Calculated properties

## intermetallic Ti4MnRh3 (space group P4/mmm)
PET-OMat-S (machine-learned potential) results
lowest optical phonon at the zone centre (negative if imaginary): 60.73 cm⁻¹